{"compound": "CsGaO2", "space_group": "I-42d, tetragonal", "system": "element: Ga", "method": "an NMR calculation (GIPAW in r2SCAN-L)", "max. ⁷¹Ga CSA span (Ω) [ppm]": 15}